DFT results

compound	space group	functional	volume [Å3/atom]
Pb₄SnS₅	I4/m, no. 87	r2SCAN+rVV10	26
MnCoFe₆Pd₂Ni₂	Pm, no. 6	MACE-MPA-0 (machine-learned potential)	12
Fe2NiPt4In	Fmmm	PBEsol	14
LaAl₃S₆	R3, no. 146	PBEsol	19
Fe₂Co₃NiPd₂	P-1, no. 2	MACE-MPA-0 (machine-learned potential)	13
Co₆PdPtNi	Cm, no. 8	PET-OMat-S (machine-learned potential)	12
Zn₆SnO₈	Fm-3m, no. 225	r2SCAN	11
YHf₂Zr₃N₆	C2/m, no. 12	r2SCAN	12